Simulation summary

Calculations on K<sub>4</sub>Br<sub>3</sub>F in Pm-3m, #221 with DFT-LDA (remark: doubtful: the cell and its end members may not have kept one structure) yield an excess enthalpy over a mechanical mixture of Fm-3m KF and Fm-3m KBr of 119.0 meV/atom.